## Ta4MoFe in P4/mmm
DFT-r2SCAN results
formation energy: -0.10 eV per atom

## GaTi8N4 in I4/m, tetragonal
DFT-r2SCAN results
elongation of the equilibrium shape: 1.09
flatness of the equilibrium shape: 1
share of the equilibrium shape on its main form of face: 32 %
mean surface energy of the equilibrium shape: 2.20 J/m²
formation energy of a 5 nm particle: -1.167 eV per atom
sphericity of the equilibrium shape: 0.95

## Cs2Na2HfO4 in Ibam
r²SCAN+rVV10 results
net magnetic moment: 0.00 μB per atom

## Li2Ba2(O2)3 in P-1
DFT-r2SCAN results
calculated band gap: 3.40 eV

## ordered Hf0.5Zr1.5N in P-3m1, trigonal
DFT-r2SCAN results
density: 8.24 g/cm³
energy above competing phases: 29 meV/atom
cohesive energy: 6.85 eV/atom
states at Fermi level: 0.68 per eV per atom

## Y4Bi4Sn6RuWO28 in P1
r²SCANh results
calculated band gap: 1.29 eV

## Ca3EuSe2S2 in I4/mmm, tetragonal, face: (0 0 1)
r²SCAN+rVV10 results
mean surface energy of the equilibrium shape: 0.59 J/m²
flatness of the equilibrium shape: 1.01
elongation of the equilibrium shape: 1
sphericity of the equilibrium shape: 0.81
formation energy of a 5 nm particle: -2.250 eV per atom
share of the equilibrium shape on {001}: 34 %

## Ba3AlO3NHF in Pnma, orthorhombic
DFT-HSE06 results
calculated band gap: 4.73 eV

## MnFeSi in P3m1
DFT-r2SCAN results
remark: the magnetic order is undecided
largest atomic moment: 2.65 μB
magnetisation: 0.37 T
size of the spin polarisation at Fermi level: 99 %

## NaCaZrNbO6 in P21
DFT-r2SCAN results
formation energy: -3.18 eV per atom

## CuNiF6 in R-3, rhombohedral
r²SCAN+U+rVV10 results
largest atomic moment: 2.17 μB
magnetisation: 0.13 T

## TmLu3Al8 in Pmmm, orthorhombic
DFT-r2SCAN results
mean energy of a set of vacancies: 1.66 eV